formula & space group & system & theory & result \\
\hline
Rb2CuVO4 & Cmc21 & - & r²SCAN & net magnetic moment 0.00 μB per atom \\
B$_{4}$Ca$_{2}$FeRh$_{4}$ & Fmmm & - & r²SCAN & largest atomic moment 2.09 μB; magnetisation 0.00 T; size of the spin polarisation at Fermi level 0.00 %; lead of parallel spins over the best other order -30 meV per magnetic atom \\
BiO$_{4}$Os & C2/c & - & r²SCAN & density 10.13 g/cm³; energy above competing phases -21 meV/atom; cohesive energy 4.87 eV/atom \\
OScSr & Cmcm & - & r²SCAN & density 3.28 g/cm³; energy above competing phases 246 meV/atom; cohesive energy 4.79 eV/atom; states at Fermi level 0.64 per eV per atom \\
BeCo$_{4}$Pd$_{6}$Pt$_{4}$ & I4/mmm & - & r²SCAN & largest atomic moment 2.16 μB; magnetisation 0.57 T; size of the spin polarisation at Fermi level 48 %; lead of parallel spins over the best other order 9 meV per magnetic atom \\
AlAuO$_{6}$W & P2$_{1}$/m & spin-paired calculation & r²SCAN & volume 12.1 Å³ per atom \\
Mg3InN3 & P2/m & - & r²SCAN & density 4.04 g/cm³; cohesive energy 3.74 eV/atom \\
Co$_{2}$In$_{2}$Si$_{3}$ & P$\bar{3}$m1 & spin-paired calculation & r²SCAN & density 6.39 g/cm³; cohesive energy 4.28 eV/atom; states at Fermi level 0.321 per eV per atom \\
Ag$_{7}$Ti & Fm$\bar{3}$m & double counting: fixed, bands: r2scan, kelvin: 600 & r²SCAN+DMFT at 600 K with a fixed double counting, paramagnetic & paramagnet's gap by DMFT 0.0 eV; paramagnet's largest lasting local moment along one axis by DMFT 1.71 μB; largest instantaneous local moment along one axis by DMFT 2.15 μB \\
Gd$_{2}$O$_{5}$Ru & P2$_{1}$/c & - & r²SCAN+rVV10 & formation energy -2.82 eV per atom \\
CGaMn$_{2}$ (10$\bar{1}$2) surface & P6$_{3}$/mmc & - & r²SCAN & work function 4.28 eV \\
kyanite (Al$_{2}$O$_{5}$Si) & P$\bar{1}$ & - & diffusion Monte Carlo on cohesion (with LDA's fixed nodes) & cohesive energy by diffusion Monte Carlo 6.45 eV per atom \\
CO$_{2}$Ti$_{2}$ & C2/m & - & r²SCAN+rVV10 & net magnetic moment 0.02 μB per atom \\
Cr$_{2}$O$_{5}$V & P$\bar{1}$ & - & r²SCAN & density 4.90 g/cm³; energy above competing phases 17 meV/atom; cohesive energy 5.73 eV/atom \\
AgAl$_{2}$Cr & Pmma & - & r²SCAN & density 5.73 g/cm³; energy above competing phases 53 meV/atom; cohesive energy 3.50 eV/atom; states at Fermi level 0.23 per eV per atom \\
triiron silicide (221) surface & Pm$\bar{3}$n & - & r²SCAN & surface energy 2.27 J/m² \\